{"formula": "HfSnSi2O8", "sg": "Imm2, #44", "xc": "SevenNet-l3i5 (machine-learned potential)", "remark": "doubtful: the cell and its end members may not have kept one structure", "formation energy referenced to the Immm phases of SnSi3O8 and SnHf3O8 [meV/atom]": 59.28}